Computed values

formula  symmetry  theory  ion-clamped dielectric constant (r²SCAN)
orthorhombic ordered CdTe0.8Se0.2  Imm2  r2SCAN  7.36
rhombohedral BaHf(BO3)2  R-3c  r2SCAN  3.20
hexagonal triazidoheptazine  P63/m  r2SCAN  3.32
tetragonal Ag2MgSiTe4  I-4  r2SCAN  7.94